crystal & symmetry & system & functional & remark & result \\
\hline
cubic scandium trialuminide & Pm$\bar{3}$m & substitutional Zn impurity at the Sc site & RPBE & not checked against measurements & defect formation energy relative to the lowest-energy Zn site at the Al-rich limit where a native defect becomes spontaneous 0.20 eV; defect formation energy relative to the lowest-energy Zn site at the Sc-rich limit where a native defect becomes spontaneous 3.17 eV; formation energy relative to the most stable Zn site, at the midpoint of the chemical potential range 1.68 eV \\
cubic cobalt disilicide & Fm$\bar{3}$m & interstitial Zn & RPBE & not checked against measurements & defect formation energy relative to the lowest-energy Zn site at the Co-rich limit where a native defect becomes spontaneous 0.93 eV; defect formation energy relative to the lowest-energy Zn site at the Si-rich limit where a native defect becomes spontaneous 1.22 eV; formation energy relative to the most stable Zn site, at the midpoint of the chemical potential range 0.77 eV \\
tetragonal copper dialuminide & I4/mcm & substitutional Zn impurity at the Cu site & DFT-r2SCAN & not checked against measurements & defect formation energy relative to the lowest-energy Zn site at the Cu-rich limit where a native defect becomes spontaneous 0.75 eV; defect formation energy relative to the lowest-energy Zn site at the Al-rich limit where a native defect becomes spontaneous 0.00 eV; formation energy relative to the most stable Zn site, at the midpoint of the chemical potential range 0.08 eV \\